Computed values

Crystal; Space group; Theory; Result
Be7Si2O11; Pna21, No. 33; HSE06 hybrid DFT; calculated lowest direct bandgap 8.28 eV
CsTaSeS2; Cmc21, No. 36; HSE06 hybrid DFT; calculated lowest direct bandgap 0.80 eV
ScGeBO5; P212121, No. 19; r2SCAN meta-GGA; calculated lowest direct bandgap 4.87 eV
Ca4AuSb3 (calcium gold antimonide); Pnma, No. 62; r2SCAN meta-GGA; calculated lowest direct bandgap 0.63 eV
Cs3BiTe3 (cesium bismuth telluride); P213, No. 198; HSE06 hybrid DFT; calculated lowest direct bandgap 2.22 eV
Sb4B19O2N17Br5F; P1, No. 1; HSE06 hybrid DFT; calculated lowest direct bandgap 1.62 eV
Li4NbO5 (lithium niobium oxide); P-1, No. 2; HSE06 hybrid DFT; calculated lowest direct bandgap 2.22 eV
Cr2V2O2(BO4)(PO4); C2, No. 5; r²SCANh; "calculated lowest direct bandgap 2.43 eV; crystal density 4.16 g/cc; formation energy ΔE_cp relative to the most competing phases 41 meV atom⁻¹"
SrNiHf2O6; P212121; r²SCAN+U; calculated lowest direct bandgap 4.28 eV
Ga7Al4As11 (gallium aluminum arsenide); Imm2, No. 44; HSE06 hybrid DFT; calculated lowest direct bandgap 1.85 eV
BiZn2Mn2GaTe4; Pmn21, No. 31; HSE06 hybrid DFT; calculated lowest direct bandgap 1.44 eV
GaNbMoO7; P-1; r²SCAN+rVV10; calculated lowest direct bandgap 2.04 eV